Calculations on SiC (space group F-43m) (in tension along [110], other stresses relaxed) with r2SCAN yield an E (small strain) of 492 GPa.
Calculations on the reaction SiH4(g) + Cl* → H* + SiH3Cl(g) (exchange with a surface group; the two bonds swap partners) at a surface Sn atom next to Ge on chlorine-covered germanium (001) 2×1 surface (in-plane supercell area 2.56 nm²) with HSE06-D3(BJ)//r2SCAN+rVV10 (remark: not checked against measurements) yield a precursor-state adsorption energy before reaction (negative = bound) of -0.23 eV, an energy of reaction between isolated reactants and isolated products of -0.05 eV, an energy of the adsorbed products relative to the separated reactants, before desorption of -0.23 eV and an E_des of the gaseous product of 0.18 eV.